Calculations on a La-for-Zr substitution (La_Zr) in tetragonal ZrGeO₄ (I4₁/a, No. 88) (1 out of 4) with optB88-vdW yield a computed widest gap near the Fermi level of 3.762 eV and a computed gap between filled and empty levels of 0.000 eV.

Calculations on a neutral Mn-on-Co antisite defect (Mn_Co) in tetragonal AlCo₄Mn₃ (I4/mmm, No. 139) (32-atom host supercell) with mBEEF yield a density of states within about 0.4 eV of the Fermi level of 0.688 states/eV per atom, a spin polarisation near the Fermi level of 46.46 %, a net spin moment of the cell of 52.87 μB and a largest spin moment on one atom of 3.510 μB.

Calculations on a tetragonal AgYCa₂(110) slab (P4mm, No. 99) (slab thickness = 7.7 Å) with r2SCAN+SOC yield a work function of 2.88 eV.

With PET-OMat-S (machine-learned potential), we obtain for Bi substituting for Ti in Ba3ScTi2O9 (P-3m1) (1 in 4) a substitution energy of 5.71 eV.